{"compound": "amorphous In-Ga oxide (In:Ga = 1:5)", "system": "Ga atom (bonded to 4 O; 3.12 Å from the defect) at an O vacancy with two H 4.2 and 7.2 Å away (charge +2; as one H on metal and a hydroxyl; the missing O was bonded to 3 Ga; the metals nearest to the vacant site are Ga at 1.9 Å, Ga at 2.2 Å, Ga at 2.3 Å, Ga at 3.0 Å and Ga at 3.0 Å)", "method": "r2SCAN", "remark": "such values missed their lab check; a learned potential made the glass", "⁷¹Ga quadrupolar coupling constant C_Q [MHz]": 20.3, "electric-field-gradient (EFG) asymmetry η": 0.55}
{"compound": "N2* → 2 N* on the Al-terminated (100) surface of NiAl", "method": "RPBE//rev-vdW-DF2", "intrinsic activation energy of the surface step, from the adsorbed reactant [eV]": 0.85, "transition-state energy relative to the gas-phase reactant [eV]": 0.71}
{"compound": "cubic yttrium(III) oxide", "space_group": "Ia-3", "system": "pair made of calcium substituting for yttrium and nitrogen substituting for oxygen, charge +2, spin 1, on the Y site with 6 O at a mean 2.28 Å, about C1 symmetry, nucleus: Y with 5 O at 2.13 to 2.28 Å and 1 N at 2.67 Å, 2.67 Å from the atom with the most spin", "method": "HSE06", "remark": "the isotropic part lacks core polarization", "⁸⁹Y principal hyperfine coupling constant (smallest in magnitude) [MHz]": -1.85, "intermediate-magnitude principal value of the ⁸⁹Y hyperfine tensor [MHz]": -1.92, "⁸⁹Y hyperfine A-tensor eigenvalue of largest magnitude [MHz]": -5.32}
{"compound": "Ga2O3 in the amorphous phase", "system": "Ga atom (bonded to 4 O; 2.62 Å from the defect) at an O vacancy holding one H (charge +1; as H on metal; the missing O was bonded to 3 Ga; nearest metals Ga at 1.9 Å, Ga at 2.2 Å, Ga at 2.6 Å, Ga at 2.7 Å and Ga at 2.9 Å)", "method": "r2SCAN", "remark": "not checked against measurements; a learned potential made the glass; without the cell's charged background, about 0.2 eV higher per unit of positive charge; with the core hole its sign may differ", "Ga 1s XPS binding energy shift (initial-state approximation) referenced to the mean of all Ga sites in the defect-free film [eV]": 0.53, "initial-state contribution to the Ga 1s binding energy shift, referenced to the same atom with no defect present [eV]": 0.33}
{"compound": "oxidative addition reaction RhCl(CO) + PH3 → RhH(PH2)Cl(CO) in the gas phase", "method": "ωB97X-D3(BJ)", "298 K reaction entropy at 1 bar [J/(mol K)]": -142.4, "ZPE contribution to the enthalpy of reaction [kJ/mol]": 8.6}
{"compound": "unpassivated InAs(110) surface", "system": "etch step Br2(g) → Br (on 1 As) + Br (on 1 In) (Br2 breaking its Br-Br bond), in-plane cell area of 1.57 nm²", "method": "r2SCAN+rVV10", "remark": "its k-points omit Γ, so the gap may be too wide", "vacuum-referenced highest occupied eigenvalue of the slab prior to the step [eV]": -5.40, "E_LUMO − E_vac of the slab before reaction [eV]": -3.72}
{"compound": "NH3-mediated hydrolytic B-O cleavage of B(OH)F-OSi(OH)3 (a cluster representing borosilicate glass) in water", "system": "plus 3 explicit H2O, etchant conc. 1 M, proceeding associatively", "method": "r2SCAN-D4/SMD//B3LYP-D4", "remark": "this method missed its lab check; the change with temperature is unreliable", "log10(k_Eyring/s⁻¹) per bond at 80 °C with 1 mol/L etchant": 5.8}
{"compound": "amorphous SiO2 with 4.1 OH per nm²", "system": "band of the bend of OH bonded to Si (the higher in wavenumber of 2 such; one mode per cell) at the reacting site after the step O-H* + SiMe3(OEt) → O-SiMe2(OEt)* + CH4, 1.5 nm² cell", "method": "r2SCAN+rVV10", "remark": "not checked against measurements; one small patch, and a learned potential made the glass; the product may have lower forms", "infrared band strength per cell for out-of-plane polarisation [km/mol]": 53}